{"compound": "NaHf2N3", "space_group": "Cmcm", "method": "r²SCAN", "density [g/cc]": 8.07, "formation energy with respect to competing phases [meV/atom]": 100, "cohesive energy (E_coh) [eV/atom]": 6.26}